[r²SCAN+D3(BJ)-ATM] MgPdCuO4 [Imma, no. 74], neutral V_Cu center, 28 atoms per supercell, pure elements as reference: E_f = 2.73 eV
[DFT (LDA)] Hf5CN4 [I4/mmm, no. 139], (110)-oriented surface, 9.0 Å thick film: DOS within ~0.2 eV of EF = 0.250 states/eV per atom
[DFT-PBEsol] ZrSe2 [Pca21, no. 29], (100)-oriented surface, 10.0 Å thick film: surface energy γ = 0.86 J/m2
[r²SCAN+D3(BJ)-ATM+SOC] Ta6GeSe11 [P31m], middle pair: DOS within ~0.4 eV of EF = 0.640 states/eV per atom